Calculated properties

Calculations on TaNb3Mo4 (Pmm2) with HSEsol yield a volume of 16.5 Å³/atom.

Calculations on tetragonal Ti2Pt2NiCuAl2 (P-4m2) ([001] axis strained uniaxially by -1%) with DFT-HSE06 yield a calculated band gap of 0.00 eV.

Calculations on tetragonal NaAgCaSnS4 (I-4) with DFT-r2SCAN (remark: doubtful) yield a hole mass (harmonic mean over directions) of 1.272 m_e.

With DFT-r2SCAN, we obtain for tetragonal Ba2GaAl7 (P-4m2) a resistivity from phonons at 300 K (in the basal plane) of 20.19 μΩ cm, a resistivity from phonons at 300 K (along c) of 87.79 μΩ cm, an electron-phonon coupling constant λ of 0.297 and an electrons' mean free path at 300 K of 10.92 nm.

Calculations on H2Sb2ZrO6 (P-3m1) with r2SCAN+D3(BJ) yield a lowest optical phonon at the zone centre (negative if imaginary) of -97.24 cm⁻¹.

Calculations on tetragonal In2NAs (P-4m2) ((001) in-plane biaxial strain of -2.4%) with DFT-PBEsol yield a resistivity times mean free path, ρλ (in the basal plane) of 33.19 10⁻¹⁶ Ω m², a resistivity times mean free path, ρλ (along c) of 93.75 10⁻¹⁶ Ω m², an energy relative to the unstrained cell of 7.363 meV/atom and a mean in-plane stress, positive in tension of -2.300 GPa.

Calculations on tetragonal MoRu2Si (P4/mmm) with SCAN+rVV10 yield a formation energy of -0.44 eV/atom.

With DFT-PBEsol, we obtain for rhombohedral MgCu2WO6 (R3) a bulk modulus of 148 GPa.